DFT results

Q: What does r2SCAN meta-GGA give for the Ru3B2 (0001) surface in No. 194?
A: The surface energy per unit area is 2.58 J/m².

Q: What does DFT (PBEsol) give for the Hf9C6As4 (0001) surface in No. 164?
A: The surface energy per unit area is 0.22 J/m².

Q: What does r2SCAN meta-GGA give for the Hg2Al2S5 (110) surface in No. 5?
A: The surface energy per unit area is 0.45 J/m².

Task: estimate the r2SCAN+rVV10 result for the (100) surface of RhIn2Ga in P42/mnm.
Answer: surface energy per unit area 1.14 J/m²